1. unsupported 5-cation-layer slab model of the (111) surface of cubic fluorite CeO<sub>2</sub> (Fm-3m), with 3 H2O taken up on each face per 51 Å² cell: one-shot HSE06 on r²SCAN+rVV10 orbitals and geometries (remark: not checked against measurements) energy relative to the bulk cubic (fluorite, Fm-3m) phase and free H2O at 0 K 77.2 meV per cation